Computed values

HSE06 predicts that B on Ga's site next to In on Ga's site in wurtzite GaN [P63mc] (in its lowest form at each charge) (remark: a charge isn't stable at this strain; not checked against measurements) has a change in formation energy at a hydrostatic volume change of -1.5% (charge +1, Fermi level at the valence band top) of 13 meV.

r²SCAN predicts that Ti-segregated W(001)/TiN(001) coincidence interface (1 solute per 0.80 nm², 8:9 surface unit cell match, twist angle 45°, TiN strain -0.2% and -0.2%) (remark: not checked against measurements; an idealized interface, with no sites tried inside the TiN) has a free-surface segregation energy from a substitutional site in bulk W (negative if bound) (solute on the W fracture surface) of -0.99 eV.

r²SCAN gives Cl-for-Si substitution at the B20 CoSi(001)‖Ru(0001) coincidence interface (interface of 5:15 surface cells, lattices rotated 11.6° relative to each other, Ru strain components 2.5% and -1.4%, one Si atom per 0.96 nm² replaced by the solute at 1.6 Å from the interface) (remark: not checked against measurements; an idealized interface, with no sites tried inside the Ru; r2SCAN probably overstates its magnetism; may not be fully relaxed; the host has moments that may be an artifact; the interface was relaxed in a higher electronic state) a segregation energy from a substitutional site in bulk CoSi (negative if bound) of -1.60 eV.

ωB97X-D3(BJ) predicts that the gas-phase protolysis Rh(EtCp)(CO)2 + HCOOH → Rh(HCOO)(CO)2 + EtCpH (EtCpH: 1-ethylcyclopentadiene) has a Rh-C distance (reacting bond in the first reactant) of 2.22 Å, a Rh-C Mayer bond order (reacting bond in the first reactant) of 1.67, a Hirshfeld charge on the Rh in the first reactant of 0.21 e, a H-O distance (reacting bond in the second reactant) of 0.97 Å and a H-O Mayer bond order (reacting bond in the second reactant) of 0.95.

DD-r2SCAN predicts that a Hf vacancy in ordered Hf0.5Zr0.5O2 [Pc] (net spin moment: 0 μB for charge 0, 1 μB for charge -1) (remark: the same atoms are lower as another defect) has a transition level above valence band (0/-1) of 1.76 eV and a transition level below conduction band (0/-1) of 4.58 eV.

HSE06 on r2SCAN+rVV10 geometries gives a free-standing (001) film of 6 cation layers cut from tetragonal (P42/nmc) HfO2 (indexed on a 3.6 × 3.6 × 5.2 Å cell, with 1 NH3 taken up on each face per 25 Å² cell) (remark: not checked against measurements; the film left that phase as it relaxed, and what it became depends on the search; sensitive to the arrangement of H; the k-mesh can miss a band edge) an ionisation energy (mean of both faces) of 5.98 eV.

HSE06 predicts that a C dopant on an As site neighboring a Ga antisite on the As site in zincblende GaAs [F-43m] (charge-state-specific ground-state geometry) (remark: the spin is unsure) has a transition level above the valence band top at a hydrostatic volume change of -1.5% (0/-1) of 0.342 eV, a transition level above the valence band top at a hydrostatic volume change of +1.5% (0/-1) of 0.359 eV, a transition level above the valence band top at -2% biaxial strain in the (001) plane in the most favourable orientation (0/-1) of 0.308 eV, a transition level above the valence band top at +2% biaxial strain in the (001) plane in the most favourable orientation (0/-1) of 0.232 eV, a transition level above the valence band top at -1% strain under uniaxial stress along [110] in the most favourable orientation (0/-1) of 0.276 eV and a transition level above the valence band top at +1% strain under uniaxial stress along [110] in the most favourable orientation (0/-1) of 0.339 eV.

PBEsol predicts that interstitial Pd (Pd_i) diffusion in cubic InP [F-43m] (path: the lowest for long-range travel, charge 0) (remark: the same calculation in r2SCAN missed its lab check) has a lowest principal value of the saddle's elastic dipole less the ground state's orientation average (positive if it expands the crystal) of -1.2 eV, a middle principal value of the saddle's elastic dipole less the ground state's orientation average (positive if it expands the crystal) of 0.9 eV and a highest principal value of the saddle's elastic dipole less the ground state's orientation average (positive if it expands the crystal) of 2.6 eV.